double perovskite ScBa₂SbO₆ | TPSS | volume per atom 14.0 Å³/atom
NiAuO₂ (R3̄m) | HSE06 hybrid DFT | volume per atom 11.5 Å³/atom
Cd5SSe3Te (R3m) | DFT (PBEsol) | volume per atom 28.5 Å³/atom
SnSi₃Ge₆ (Cm), at 8 GPa | PET-OMat-S (machine-learned potential) | volume per atom 21.5 Å³/atom